Simulation summary

Calculations on the point defect Cd_{Ta} in tantalum(V) nitride (No. 63) (Wyckoff position 8f, coordinated by 6 N at 2.09 Å on average) with DD-RSH-CAM (remark: this charge state isn't settled) yield a Cd–N nearest-neighbour bond length for charge -3 of 2.10 Å and a magnitude of the Cd displacement from its lattice site for defect charge -3 of 0.16 Å.